free-standing (-111) slab of monoclinic (P21/c) HfO2 with 6 cation layers, 2 H2O adsorbed on each face and 2 Gd for Hf with 1 V_O, all per 44 Å² cell, dopants mid-slab by LDA on r2SCAN+rVV10 geometries (remark: not checked against measurements; sensitive to the arrangement of H) → absolute change on doping in the vacuum-level difference between the two faces 0.50 eV
free-standing (-111) slab of monoclinic (P21/c) ZrO2 with 6 cation layers, 2 H2O adsorbed on each face and 2 Al for Zr with 1 V_O, all per 44 Å² cell, dopants mid-slab by r2SCAN+rVV10 (remark: not checked against measurements; sensitive to the arrangement of H) → absolute change on doping in the vacuum-level difference between the two faces 0.01 eV